When the Cl(O)-Ga(Zr) complex in monoclinic ZrO2 (charge -1, spin 1/2, on the O site with 3 Zr at a mean 2.09 Å, about C1 symmetry, nucleus: Zr with 7 O at 2.07 to 2.27 Å, 3.18 Å from the atom with the most spin) is calculated with DD-PBE0 on HSE06 geometries (remark: hardly checked against measurements for such a metal; this charge is never the stable one; the orbital term is left out, and may be large; the isotropic part lacks core polarization), the ⁹¹Zr anisotropic hyperfine coupling constant b (A∥ = a + 2b) is -6.94 MHz.
When the W(Hf)-V(Hf) complex in ordered Hf0.5Zr0.5O2 in Pc (polar orthorhombic phase, Hf and Zr in alternate (001) planes, charge -3, spin 1/2, about C1 symmetry, nucleus: Zr with 7 O at 2.03 to 2.26 Å, 3.42 Å from the atom with the most spin) is calculated with DD-PBE0 on HSE06 geometries (remark: hardly checked against measurements for such a metal; the isotropic part lacks core polarization), the ⁹¹Zr anisotropic hyperfine coupling constant b (A∥ = a + 2b) is -0.68 MHz.